1. ZrNb2P [Cmcm], Hf substituting for Nb, 1 in 12: PBEsol density of electronic states g(E) within roughly 0.4 eV on either side of the Fermi level 0.596 states/eV per atom
2. Ta3Nb2 [I4/mmm], Sc substituting for Ta (next to 4 Nb and 4 Ta), 1 in 15: MS-PBEl density of electronic states g(E) within roughly 0.4 eV on either side of the Fermi level 1.341 states/eV per atom
3. ZnAl3 [C2/m], In substituting for Zn, 1 in 9: r2SCAN density of electronic states g(E) within roughly 0.4 eV on either side of the Fermi level 0.346 states/eV per atom
4. Ca2Ir3AuGe4 [P-4m2]: vdW-DF3-opt1 density of electronic states g(E) within roughly 0.4 eV on either side of the Fermi level 0.562 states/eV per atom
5. SnSbTe3 [P21/m]: r²SCAN+rVV10 density of electronic states g(E) within roughly 0.4 eV on either side of the Fermi level 0.401 states/eV per atom
6. ZrGa2-type TiAl2, Ru-on-Al substitution (Ru_Al) (site 1 of 3), 1 in 24: r2SCAN density of electronic states g(E) within roughly 0.4 eV on either side of the Fermi level 0.511 states/eV per atom
7. Co11Pd3 [P3m1, #156], Zn-on-Co substitution (Zn_Co) (site 9 of 11), 3.03% Zn: PBEsol density of electronic states g(E) within roughly 0.4 eV on either side of the Fermi level 0.912 states/eV per atom, spin polarization near E_F -57.01 %, total spin moment per cell 55.45 μB, highest spin moment of any atom 1.799 μB
8. Ti2Rh2Ni2GaAl [P-4m2, #115], neutral vacant Ga site (Vac_Ga), 32-atom cell: HSE06 density of electronic states g(E) within roughly 0.4 eV on either side of the Fermi level 0.566 states/eV per atom